When a neutral C interstitial in ZrTiSi4 [F222] (36-atom cell) is calculated with DFT (PBE), the maximum host-atom displacement Δr_max is 0.285 Å.
When the neutral oxygen self-interstitial in Li16Nb2N8O [R-3, no. 148] (27-atom host supercell) is calculated with DFT (PBE), the maximum host-atom displacement Δr_max is 0.604 Å.
We ran DFT (PBEsol) on a neutral hydrogen interstitial in ordered Ba0.5Sr0.5TiO3 [I4mm, no. 107] (30-atom host supercell) and found that its maximum host-atom displacement Δr_max is 0.275 Å.
When a neutral copper interstitial in antifluorite K2O [Fm-3m, no. 225] (48-atom host supercell) is calculated with DFT (r2SCAN), the maximum host-atom displacement Δr_max is 1.426 Å.
When a neutral Cl interstitial in K2WCl6 [Fm-3m] (36-atom cell) is calculated with DFT (PBEsol), the maximum host-atom displacement Δr_max is 0.106 Å.
When a neutral vacancy on the nitrogen sublattice (site 7 of 8) in ordered Sn0.5Ge0.5Si2N4 [Pm, no. 6] (28-atom host supercell) is calculated with DFT (PBE), the maximum host-atom displacement Δr_max is 0.185 Å.
We ran DFT (PBEsol) on a neutral oxygen interstitial in ScTaInC [P-6m2, no. 187] (32-atom host supercell) and found that its maximum host-atom displacement Δr_max is 0.413 Å.
We ran DFT (PBEsol) on the neutral lead self-interstitial in PbSnTe2 [R-3m, no. 166] (28-atom host supercell) and found that its maximum host-atom displacement Δr_max is 3.265 Å.
When the neutral niobium self-interstitial in NbSi3C4 [P3m1, no. 156] (32-atom host supercell) is calculated with DFT (PBE), the maximum host-atom displacement Δr_max is 1.418 Å.
When a neutral oxygen interstitial in ZrTa4C5 [I4/m, no. 87] (30-atom host supercell) is calculated with DFT (PBEsol), the maximum host-atom displacement Δr_max is 0.540 Å.
When the neutral indium self-interstitial in InN [I4/mmm, no. 139] (32-atom simulation cell, -0.75% equibiaxial strain parallel to (001)) is calculated with DFT (PBE), the maximum host-atom displacement Δr_max is 0.574 Å.
We ran DFT (PBEsol) on a neutral carbon interstitial in Mg [Fm-3m, no. 225] (27-atom host supercell) and found that its maximum host-atom displacement Δr_max is 0.040 Å.
When the neutral boron self-interstitial in B2NP [R3m, no. 160] (28-atom host supercell) is calculated with DFT (PBEsol), the maximum host-atom displacement Δr_max is 0.732 Å.
We ran DFT (PBE) on a neutral hydrogen interstitial in wurtzite BAs [P6_3mc, no. 186] (36-atom host supercell) and found that its maximum host-atom displacement Δr_max is 0.596 Å.
When a neutral hydrogen interstitial in Ca2Ti2MnO8 [C2/m, no. 12] (26-atom host supercell) is calculated with DFT (PBEsol), the maximum host-atom displacement Δr_max is 0.247 Å.
When a neutral O vacancy (next to 1 Zr) in Pb2ZrTiO6 [P4mm] (30-atom cell) is calculated with DFT (PBE), the maximum host-atom displacement Δr_max is 0.589 Å.
We ran DFT (PBEsol) on the neutral silicon self-interstitial in ordered Si0.5Ge0.5 [Cm, no. 8] (36-atom host supercell) and found that its maximum host-atom displacement Δr_max is 0.189 Å.
When the neutral hydrogen self-interstitial in LuSH [P4/nmm, no. 129] (24-atom host supercell) is calculated with DFT (r2SCAN), the maximum host-atom displacement Δr_max is 0.126 Å.
When a neutral hydrogen interstitial in sulvanite-type Cu3TaS4 (32-atom host supercell) is calculated with DFT (r2SCAN), the maximum host-atom displacement Δr_max is 0.491 Å.
When a neutral hydrogen interstitial in ordered Sn0.5Ge0.5O2 [P2/c, no. 13] (24-atom host supercell) is calculated with DFT (r2SCAN), the maximum host-atom displacement Δr_max is 0.164 Å.
When a neutral oxygen interstitial in TaMo3S8 [Pmm2, no. 25] (24-atom host supercell) is calculated with r²SCAN+D3(BJ), the maximum host-atom displacement Δr_max is 0.309 Å.
We ran DFT (r2SCAN) on a neutral H interstitial in Nb [Im-3m] (32-atom cell) and found that its maximum host-atom displacement Δr_max is 0.075 Å.
We ran DFT (PBEsol) on the neutral sodium self-interstitial in rock salt NaF [Fm-3m, no. 225] (32-atom host supercell) and found that its maximum host-atom displacement Δr_max is 0.442 Å.
When a neutral O interstitial in RuGe [Pm-3m] (32-atom cell) is calculated with DFT (r2SCAN), the maximum host-atom displacement Δr_max is 0.361 Å.